First-principles data

Zn3Be12GeSe16 in I-43m by r2SCANh => calculated band gap 1.83 eV